Computed values

Compound, Symmetry, System, Functional, Calculated energy gap [eV]
PbSnO2, "Cmc21, no. 36", at a pressure of 3 GPa, hybrid DFT (HSE06), 2.09